According to HSE06, Se_O (4-fold site) in lutetium tantalate (LuTaO4) [P2/c, #13] (substituted fraction x = 1/16) has a lattice constant a of 5.088 Å, a lattice constant b of 5.931 Å, a lattice constant c of 5.400 Å, a mean distance from the doped site to its nearest neighbour of 2.489 Å and a change in volume per atom of 8.547 %.
At the PBEsol level, a (11-20) film of As2 Hf1 Mg1 (thickness: approx. 8 Å, indexing: ordered cell) shows a lattice constant a of 6.610 Å, a lattice constant b of 6.829 Å, a mean distance to the nearest neighbour of 2.599 Å and a height between the outermost atoms of 6.261 Å.
At the r²SCAN level, Al1 In2 N6 Sc3 [Pmm2, #25] shows a lattice constant a of 3.164 Å, a lattice constant b of 4.521 Å and a lattice constant c of 9.505 Å.
At the r²SCAN level, substitutional B on the Zn site (site 1 of 3) in monoclinic ordered Cd₀.₂₅Zn₀.₇₅Se [#8] (1-in-12 replacement) shows a lattice constant a of 14.91 Å, a lattice constant b of 4.080 Å, a lattice constant c of 7.036 Å, a mean distance from the doped site to its 4 nearest neighbours of 2.150 Å and a change in volume per atom of -1.931 %.
According to r²SCAN, ordered Sn0.25Si0.75 [Cm, #8] has a lattice constant a of 8.068 Å, a lattice constant b of 13.28 Å and a lattice constant c of 4.031 Å.
According to r²SCAN, SnGe9 [I-4m2] has a lattice constant a of 4.077 Å and a lattice constant c of 28.87 Å.
According to r²SCAN, Sc_Zr in rock salt zirconium monocarbide (substituted fraction x = 1/16) has a lattice constant a of 4.709 Å, a mean distance from the doped site to its 6 nearest neighbours of 2.368 Å and a change in volume per atom of -0.179 %.
According to r²SCAN, B_Sn in NaCl-type tin monoselenide (substituted fraction x = 1/16) has a lattice constant a of 6.090 Å and a mean distance from the doped site to its 6 nearest neighbours of 2.599 Å.
At the r²SCAN level, HfTe4 [P4/mcc] shows a lattice constant a of 6.638 Å, a lattice constant c of 7.337 Å, a density of 7.077 g/cm³, a mean distance to the nearest neighbour of 2.920 Å and a shortest distance between two atoms of 2.903 Å.
According to r²SCAN, Li_Au (site 1 of 2) in Ag3 Au4 Bi1 [Pmma, #51] (substituted fraction x = 1/16) has a lattice constant a of 9.551 Å, a lattice constant b of 6.245 Å, a lattice constant c of 5.066 Å, a mean distance from the doped site to its 12 nearest neighbours of 2.965 Å and a change in volume per atom of -0.463 %.
According to r²SCAN, Al1 N1 V6 [R-3, #148] has a lattice constant a of 7.276 Å, a lattice constant c of 6.628 Å, a density of 5.682 g/cm³, a mean distance to the nearest neighbour of 2.065 Å and a mean distance from Al to its 12 nearest neighbours of 2.696 Å.
At the r²SCAN level, O_N (next to 4 Ti and 2 Zr) in ordered Zr0.25Ti0.75N [I4/mmm, #139] (substituted fraction x = 1/16) shows a lattice constant a of 4.350 Å, a lattice constant c of 8.661 Å, a mean distance from the doped site to its 6 nearest neighbours of 2.266 Å and a change in volume per atom of 0.249 %.